Computed values

| compound | system | theory | remark | net growth per cycle of silicon at a deposition temperature of 100 °C [atoms/nm²] | net growth per cycle of zirconium at a deposition temperature of 100 °C [atoms/nm²] | net growth per cycle of silicon at a deposition temperature of 200 °C [atoms/nm²] | net growth per cycle of zirconium at a deposition temperature of 200 °C [atoms/nm²] | net growth per cycle of silicon at a deposition temperature of 300 °C [atoms/nm²] | net growth per cycle of zirconium at a deposition temperature of 300 °C [atoms/nm²] |
|---|---|---|---|---|---|---|---|---|---|
| ZrSi2 grown by thermal ALD on Si-terminated ZrSi2(021) (indexed with c < a < b) from ZrI4 and SiH3Cl in sequence | doses: 10 Pa for 2 s then 100 Pa for 10 s, with 5 s purges | a mean-field microkinetic model on RPBE//rev-vdW-DF2 (worse than guessing on published processes) | this model missed its lab check; some by-products' volatility is assumed; no growth of ZrSi2; that may be false, as this functional puts deposition too far uphill | 0.00 | 0.00 | 0.00 | 0.00 | 0.00 | 0.00 |